Simulation summary

Ga₂Sc₅Si (Fmmm), neutral scandium-site vacancy (11-fold site), 32-atom cell / HSE06 hybrid DFT / density of states within about 0.4 eV of the Fermi energy: 0.579 states/eV per atom